{"compound": "Cu2O2Sr", "space_group": "I4_1/amd", "method": "DFT-HSE06", "theoretical smallest direct gap [eV]": 3.189, "lab value": "band gap 3.3 eV (tetragonal, direct)"}
{"compound": "Cu2S2Se2SiZn", "space_group": "Fmm2", "system": "-3% biaxial strain in the (001) plane", "method": "BLYP", "theoretical smallest direct gap [eV]": 0.592}